Simulation summary

According to DFT (PBEsol), Al<sub>2</sub>Ge<sub>2</sub>O<sub>7</sub> [P4<sub>3</sub>2<sub>1</sub>2] has an E<sub>f</sub> of -2.17 eV per atom.

According to PET-MAD-S 1.6 (machine-learned potential), BiSc<sub>5</sub> [Cmmm] has an E<sub>f</sub> of -0.28 eV per atom.

At the MACE-MPA-0 (machine-learned potential) level, HfTe [P-6m2] shows an E<sub>f</sub> of -0.63 eV per atom.

At the rev-vdW-DF2 level, AlGaRh<sub>4</sub>Sc<sub>2</sub> [P4/mmm] shows an E<sub>f</sub> of -1.05 eV per atom.

At the r2SCAN meta-GGA level, bixbyite Mn<sub>2</sub>O<sub>3</sub> [Ia-3] shows an E<sub>f</sub> of -2.08 eV per atom. In experiments on it, the formation enthalpy is -958 kJ/mol (cubic, 298 K).

According to AM05, Al<sub>5</sub>Cu<sub>4</sub>Ru [P4/mmm] has an E<sub>f</sub> of -0.32 eV per atom.

According to MS2, InMnGaBr6 [P312] has an E<sub>f</sub> of -0.85 eV per atom.

According to SevenNet-l3i5 (machine-learned potential), Cu<sub>5</sub>Ni<sub>2</sub>Pd [I4/mmm] has an E<sub>f</sub> of -0.06 eV per atom.